Calculated properties

Within PBEsol on HSE06 geometries, an O vacancy with added F (charge +1; 6.4 Å into the amorphous InGaZnO4 from the interface; nearest its centre are F at 0.0 Å, Ga at 1.9 Å and In at 2.2 Å) in a stack of bilayer of a-SiO2 on top of a-InGaZnO4 (remark: atoms' shifts narrowly missed their lab check; one small model of the interface) is found to have an initial-state ΔBE(O 1s) due to the defect (single atom, 2nd highest ΔBE of 3 site types 2.9 Å from defect center) of 0.29 eV, a defect-induced initial-state O 1s binding-energy shift for one atom 2.9 Å from the defect center (highest value among 3 site types at that distance) of 0.38 eV, a defect-induced O 1s BE shift without final-state effects (mean of 2 atoms 3.1 Å from the defect center) of 0.22 eV, a defect-induced initial-state ΔE_B(Ga 2p) for one atom at a distance of 3.2 Å from the defect center of 0.16 eV, a defect-induced initial-state ΔE_B(Zn 2p) for one atom at a distance of 3.2 Å from the defect center of 0.18 eV and a defect-induced initial-state ΔE_B(O 1s) for one atom at a distance of 3.3 Å from the defect center of 0.30 eV.
An O vacancy with added 2 F (charge +1; spin moment 1 μB; at the interface; nearest its centre are F at 1.0 Å, Hf at 1.5 Å and F at 1.6 Å) in a stack of o-Hf0.5Zr0.5O2(100) on a-SiO2 was studied in PBEsol on HSE06 geometries (remark: atoms' shifts narrowly missed their lab check; one small model of the interface; the alloy is an ordered stand-in), where its defect-induced initial-state ΔE_B(O 1s) for one atom at a distance of 4.8 Å from the defect center equals 0.31 eV.
Within PBEsol on HSE06 geometries, an O vacancy (charge +2; 0.1 Å into the amorphous HfO2 from the SiO2/HfO2 interface nearest the channel's upper face; nearest its centre are O at 0.7 Å, Hf at 2.2 Å and Hf at 2.3 Å) in a stack of HfO2/SiO2 on Si(001) (remark: atoms' shifts narrowly missed their lab check; one small model of the interface; includes a wider rearrangement of the stack; atoms move off their sites) is found to have a defect-induced initial-state ΔE_B(O 1s) for one atom at a distance of 0.7 Å from the defect center of 0.18 eV, a defect-induced initial-state ΔE_B(Hf 4f) for one atom at a distance of 2.2 Å from the defect center of 0.29 eV, a defect-induced initial-state ΔE_B(Hf 4f) for one atom at a distance of 2.3 Å from the defect center of 0.21 eV, a defect-induced initial-state ΔE_B(O 1s) for one atom at a distance of 2.3 Å from the defect center of 0.67 eV, a defect-induced initial-state ΔE_B(Hf 4f) for one atom at a distance of 2.6 Å from the defect center of 0.14 eV and a defect-induced initial-state ΔE_B(Si 2p) for one atom at a distance of 2.7 Å from the defect center of 1.05 eV.
Within PBEsol on r²SCAN geometries, C on O's site (in the electrode's outer plane; nearest its centre are C at 0.0 Å, N at 1.4 Å and Ti at 2.1 Å) in a stack of TiN(001)/a-Ta2O5/TiN(001) stack with 5.2 extra O atoms per nm² (remark: atoms' shifts narrowly missed their lab check; one small model of the interface; includes a wider rearrangement of the stack; atoms move off their sites) is found to have a defect-induced initial-state ΔE_B(O 1s) for one atom at a distance of 2.9 Å from the defect center of 0.01 eV, a defect-induced initial-state ΔE_B(O 1s) for one atom at a distance of 3.0 Å from the defect center of 0.13 eV, a defect-induced N 1s BE shift without final-state effects (mean of 2 atoms 3.0 Å from the defect center) of -0.03 eV, an initial-state ΔBE(N 1s) due to the defect (avg. of 3 atoms, lower ΔBE of 2 site types 3.1 Å from defect center) of 0.00 eV, a mean initial-state N 1s core-electron binding energy shift (ΔCEBE) induced by the defect on 2 atoms lying 3.1 Å from its centre, the higher in value of 2 classes at that radius of 0.11 eV and a defect-induced initial-state ΔE_B(N 1s) for one atom at a distance of 3.2 Å from the defect center of 0.02 eV.